Calculated properties

Compound, Case, Theory, Remark, Result
"silanol-terminated SiO2(101) in the α-cristobalite structure, α_OH = 4.9 OH/nm² (single silanols only)", "reaction B-O-H* + HfCl4 → B-O-HfCl3* + HCl (next cycle's ligand exchange; following O-H* + BCl3 → O-BCl2* + HCl and then O-BCl2* + H2O → O-BCl(OH)* + HCl and then O-BCl(OH)* + H2O → O-B(OH)2* + HCl; the grafted B is bonded to one O of the surface), in-plane supercell area 1.63 nm²", transition-state theory on HSE06-D3(BJ)//r2SCAN+rVV10, r2SCAN+rVV10 missed its lab check on barriers; the products lie above the transition state, "log₁₀ of the rate of crossing the barrier from the gas, per free site, in s⁻¹, at p = 1 Torr and T = 300 °C 4.3; log₁₀ of the rate of crossing the barrier from the gas, per free site, in s⁻¹, at p = 1 Torr and T = 400 °C 3.8; log10 k (s⁻¹) for barrier crossing from the adsorbed state, 100 °C 4.6; log10 k (s⁻¹) for barrier crossing from the adsorbed state, 200 °C 6.4; log10 k (s⁻¹) for barrier crossing from the adsorbed state, 300 °C 7.5; log10 k (s⁻¹) for barrier crossing from the adsorbed state, 400 °C 8.4"
"Si(111), with one H on each top Si atom", "etch step (*Si)3Si(NH2) + HF(g) → (*Si)2SiF(NH2) + *SiH (HF breaking the Si-Si back bond), 1.15 nm² cell", transition-state theory on RPBE//r2SCAN+rVV10, r2SCAN+rVV10 missed its lab check on barriers, "base-10 logarithm of the reaction rate in s⁻¹ per unoccupied site, starting from the gaseous reactant at 1 Torr and 25 °C -27.3; base-10 logarithm of the reaction rate in s⁻¹ per unoccupied site, starting from the gaseous reactant at 1 Torr and 250 °C -14.5; base-10 logarithm of the reaction rate in s⁻¹ per unoccupied site, starting from the gaseous reactant at 1 Torr and 600 °C -7.6; log₁₀ of the surface reaction rate constant k (s⁻¹) from the adsorbed state at 25 °C -21.5; log₁₀ of the surface reaction rate constant k (s⁻¹) from the adsorbed state at 250 °C -7.0"
adsorbate-free Si-terminated Ge(001) surface with 2×1 periodicity, "reaction SiHCl3(g) → SiHCl2* + Cl* (dissociative adsorption; the two halves go to facing atoms of two dimer rows) at whichever two nearby dimer atoms give the lowest path (bare Si and bare Si), in-plane supercell area 2.56 nm²", transition-state theory on HSE06-D3(BJ)//r2SCAN+rVV10, r2SCAN+rVV10 missed its lab check on barriers; a barrierless path may exist, "log₁₀ of the rate of crossing the barrier from the gas, per free site, in s⁻¹, at p = 1 Torr and T = 300 °C 4.4; log₁₀ of the rate of crossing the barrier from the gas, per free site, in s⁻¹, at p = 1 Torr and T = 400 °C 3.9; log₁₀ of the rate of crossing the barrier from the gas, per free site, in s⁻¹, at p = 1 Torr and T = 500 °C 3.6; log10 k (s⁻¹) for barrier crossing from the adsorbed state, 300 °C 10.0; log10 k (s⁻¹) for barrier crossing from the adsorbed state, 400 °C 10.3; log10 k (s⁻¹) for barrier crossing from the adsorbed state, 500 °C 10.5"